First-principles data

[LAK ΔSCF on r2SCAN geometries] amorphous InGaZnO4 of low density (4.75 g/cm³), O atom (neighbours Ga at 1.82 Å (which has 4 O), Zn at 1.86 Å (3 O), Zn at 1.88 Å (3 O); 3.32 Å from the defect) at an O vacancy (charge 0; the missing O was bonded to 1 In, 1 Ga and 1 Zn; nearest metals In at 1.7 Å, Ga at 1.7 Å, Zn at 2.4 Å, Ga at 3.0 Å and Zn at 3.7 Å) (remark: not checked against measurements; a learned potential made the glass): O 1s core-level binding energy shift relative to the O average in the defect-free film = 0.28 eV
[r2SCAN ΔSCF] α-quartz SiO2 [P3221], Au on Si's site, charge -1, atom: O with 1 Si at 1.60 Å and 1 Au at 1.95 Å, 1.9 Å from the defect (remark: such values missed their lab check): O 1s binding energy shift with respect to the pristine bulk = -2.50 eV, O 1s BE shift due to initial-state effects, relative to the perfect lattice = -1.54 eV, final-state contribution to the O 1s core-level shift relative to the perfect crystal = -0.96 eV